Computed values

Within PBEsol + a Boltzmann size-effect model, delta-Ni5Ga3 (orientation average, monocrystalline, completely diffuse surface scattering, lattice constant a < b) (remark: not checked against measurements; its bulk resistivity comes from a calculation that missed its lab check) is found to have an electrical resistivity as a 5 nm thin film at 295 K of 26.3 μΩ-cm, an electrical resistivity as a 10 nm thin film at 295 K of 20.1 μΩ-cm, an electrical resistivity as a 20 nm thin film at 295 K of 16.7 μΩ-cm and an electrical resistivity as a 50 nm thin film at 295 K of 14.7 μΩ-cm. A suspended 0.57 nm diameter [10-10]-oriented nanowire of tantalum(III) nitride (TaN) (space group #187) (12 atoms per unit cell, composition Ta6N6) was studied in RPBE on rescaled r2SCAN geometries (remark: this method missed its lab check on elements' work functions; counted from a Fermi level inside its gap; run without spin, though it may be magnetic), where its Φ equals 3.55 eV. An In atom (with a share of the trapped electrons; neighbours O at 2.18, 2.20, 2.22 and 2.23 Å; nearest metal In at 3.09 Å; 2.04 Å from the defect) at an O vacancy (charge 0; the missing O was bonded to 3 In and 1 Zn; nearest metals In at 1.8 Å, In at 2.0 Å, Zn at 2.1 Å, In at 2.6 Å and Ga at 3.3 Å) in amorphous In-Ga-Zn oxide (In:Ga:Zn = 2:1:1) was studied in HSE06 ΔSCF on r2SCAN geometries (remark: not checked against measurements; a learned potential made the glass), where its In 3d XPS binding energy shift vs. the mean over In atoms in the defect-free film equals -0.28 eV. Within DD-PBE0 on HSE06 geometries, a Si–Zn defect pair (SiGa–ZnGa) in indium gallium zinc oxide (InGaZnO4) (space group #10) (Ga and Zn ordered in rows, charge +1, spin 1/2, about C1 symmetry, nucleus: In with 6 O at 2.16 to 2.23 Å, 4.63 Å from the atom with the most spin) is found to have an e²Qq/h of ¹¹⁵In of 185 MHz and a spin density integrated over the atom's Voronoi cell of 0.000 electrons.